Compound	Space group	Method	Mean electronic dielectric constant ε∞	Static refractive index n(0) averaged over directions	Signed birefringence (nε − nω)
rhombohedral Sc2AsPO6	#160	r2SCAN+D3(BJ)-ATM	3.657	1.912	-0.126